Formula	Symmetry	Method	Enthalpy of mixing ΔH_mix from the F-43m end members ZrRhSb and ZrRhBi [meV/atom]
tetragonal BiRh2SbZr2	P-4m2	DFT (LDA)	2.174